Simulation summary

| formula | system | theory | remark | result |
|---|---|---|---|---|
| amorphous InGaZnO4 (cooled at 270 K/ps) | O atom (bonded to 3 In; 3.82 Å from the defect) at an O vacancy holding two H (charge 0; as two H on metals; the missing O was bonded to 2 In, 1 Ga and 1 Zn; nearest metals Ga at 1.8 Å, In at 2.2 Å, In at 2.3 Å, Zn at 2.3 Å and In at 3.6 Å) | LAK on r2SCAN geometries | such values missed their lab check; a learned potential made the glass; the sign means little, as η is near 1 | NQCC C_Q for ¹⁷O -3.71 MHz |
| SiOCH model surface of methylated a-SiO₂ (2.8 Si-CH₃/nm², 1.4 OH/nm²) | reaction O-H* + Ru(tmm)(CO)3 → O-Ru(CO)3(tmm·H)* (Ru(tmm)(CO)3 = tricarbonyl(trimethylenemethane)ruthenium) at a full inhibitor layer of octylphosphonic acid (bound by OctPO3H2 + OH* → PC8H18O3* + H2O; 0.7 per nm²), slab cell with a surface area of 1.45 nm² | ωB97M-V//r2SCAN+rVV10 | not checked against measurements; one patch of a glass that a learned potential made; the slab may have a lower form | TS energy relative to separated reactants 1.98 eV; activation barrier relative to the adsorbed state 2.67 eV; inhibitor-induced shift in transition-state energy (inhibited minus uninhibited surface, each at its best site) 1.35 eV; ΔEr for forming the adsorbed products from the non-interacting reactants 0.76 eV |